- ZnMn2SnO6 (No. 146), neutral missing Mn atom (site 1 of 2), periodic cell with 40 atoms: SCAN0 calculated energy gap between occupied and unoccupied states 0.000 eV, net spin magnetic moment per cell 25 μ_B, maximum local spin moment 4.291 μ_B
- SrCa2Zn2 (Cmmm): r²SCAN volume 32 Å^3/atom
- Ti3Ir2CuGaAl2 (Amm2), (010) surface, 6.2 Å film: PBEsol work function 4.5 eV
- Fe2Co3 (I4/mmm): mBEEF density of states within about 0.4 eV of the Fermi energy 0.416 states/eV per atom, spin polarization near the Fermi level -33.98 %, maximum local spin moment 2.886 μ_B
- ScAsO3 (R3m), Ge substituting for As, 1 in 7: r²SCAN unit-cell parameter a 5.763 Å, lattice parameter c 7.648 Å, average distance from the impurity site to the 3 nearest atoms 1.813 Å, lattice volume change on a per-atom basis 0.322 %
- NbCrW2Os12 (No. 156): r²SCAN volume 14 Å^3/atom
- ordered TaW0.5Mo0.5 (110) (No. 123), 6.8 Å slab: PET-MAD-S 1.6 (machine-learned potential) surface formation energy 3.0 J/m2
- YPd2Sn2 (100) (No. 129), 8.8 Å slab: rev-vdW-DF2 work function 4.5 eV
- LiAuS2 (100) (No. 12), 6.7 Å slab: HSE06 calculated minimum direct energy gap 2.208 eV
- Sr4Se3 (No. 12): r²SCAN calculated energy band gap 0.0 eV
- zinc-blende CdS, Lu incorporated on the Cd sublattice, site fraction 1/16: PBEsol (remark: doubtful) substitution energy -1.8 eV
- 6H-PbI2, two-dimensional (2D) nanosheet, 2 monolayers: PBE0@PBE electron affinity 3.3 eV